Within PET-MAD-S 1.6 (machine-learned potential), a 2D sheet of Ga2Te2ClI (biaxial in-plane strain ε = +0.75%) is found to have a strain energy of 0.647 meV per atom and an avg. in-plane σ_2D (tension > 0) of 0.333 N/m.
orthorhombic Si2GeO6 [No. 21] (+2% (001) biaxial strain) was studied in PET-OMAD-S (machine-learned potential), where its strain energy equals 4.115 meV per atom and its mean in-plane stress σ_∥ (positive = tensile) equals 2.237 GPa.
Within PET-OMAD-S (machine-learned potential), orthorhombic Sn2PO4Cl [No. 40] ((001) biaxial strain, ε_∥ = +1.6%, ε_⊥ = 0) is found to have a strain energy of 2.456 meV per atom and a mean in-plane stress σ_∥ (positive = tensile) of 1.383 GPa.
Within DFT-PBEsol, cadmoselite (CdSe) (+1.5% strain applied along the [0001] axis) is found to have a strain energy of 1.100 meV per atom and a uniaxial normal stress (compression negative) of 0.913 GPa.
Within MACE-MPA-0 (machine-learned potential), orthorhombic ZrP2 [No. 62] (-1.5% strain applied along the [010] axis) is found to have a strain energy of 2.381 meV per atom and a uniaxial normal stress (compression negative) of -3.130 GPa.
rhombohedral CrNb2Hf2N5 [No. 160] (-3% (0001) biaxial strain) was studied in SevenNet-0 (machine-learned potential), where its strain energy equals 14.47 meV per atom and its mean in-plane stress σ_∥ (positive = tensile) equals -6.913 GPa.
Within CHGNet 0.3.0 (machine-learned potential), tetragonal HgCd4Se5 [No. 119] (+3% (100) biaxial strain) is found to have a strain energy of 5.432 meV per atom and a mean in-plane stress σ_∥ (positive = tensile) of 0.850 GPa.
Within MACE-MPA-0+D3(BJ) (machine-learned potential), LaYSc2O6 [P-3m1] (+5.4% shear strain between [11-20] and [0001]) is found to have a strain energy of 10.36 meV per atom and a shear stress component of 4.301 GPa.
tetragonal Zr2Si [No. 140] ((001) biaxial strain, ε_∥ = +4.5%, ε_⊥ = 0) was studied in PET-MAD-S 1.6 (machine-learned potential), where its strain energy equals 65.68 meV per atom and its mean in-plane stress σ_∥ (positive = tensile) equals 11.35 GPa.
monoclinic GaInSc3N5 [No. 8] ((001) biaxial strain, ε_∥ = +2.4%, ε_⊥ = 0) was studied in PET-OMat-S (machine-learned potential), where its strain energy equals 17.09 meV per atom and its mean in-plane stress σ_∥ (positive = tensile) equals 9.287 GPa.
orthorhombic Al4AgNi3 [No. 65] ((001) biaxial strain, ε_∥ = +1.5%, ε_⊥ = 0) was studied in DFT-PBEsol (remark: doubtful), where its strain energy equals 5.413 meV per atom.
Within DFT-PBE, Ga5As2Sb3 [R3m] (-3% uniaxial strain along [0001]) is found to have a strain energy of 7.683 meV per atom and a uniaxial normal stress (compression negative) of -2.891 GPa.
InGa2AlO6 [Cm] (-0.8% biaxial strain in the (001) plane) was studied in DFT-PBE, where its strain energy equals 1.365 meV per atom and its mean in-plane stress σ_∥ (positive = tensile) equals -2.374 GPa.
Within rev-vdW-DF2, trigonal SnCa3I8 [No. 156] ((0001) biaxial strain, ε_∥ = +1%, ε_⊥ = 0) is found to have a strain energy of 0.887 meV per atom and a mean in-plane stress σ_∥ (positive = tensile) of 0.368 GPa.
rhombohedral Al2AsSb [No. 160] (-1% (11-20) biaxial strain) was studied in CHGNet 0.3.0 (machine-learned potential), where its strain energy equals 0.587 meV per atom and its mean in-plane stress σ_∥ (positive = tensile) equals -0.451 GPa.
tetragonal Sn2LaKO6 [No. 121] (-0.75% (001) biaxial strain) was studied in DFT-PBEsol, where its strain energy equals 1.459 meV per atom and its mean in-plane stress σ_∥ (positive = tensile) equals -2.107 GPa.